When MnPt3 (Pm-3m) (on the lattice of MnFe3) is calculated with HSE06 hybrid DFT (remark: without LO-TO splitting), the top optical phonon is 268 cm-1.